## CaY2Cu2Au in I4mm
MACE-MPA-0 (machine-learned potential) results
incompressibility: 56 GPa

## In2GaAl2P5 in I-4m2
PET-OMAD-S (machine-learned potential) results
incompressibility: 74 GPa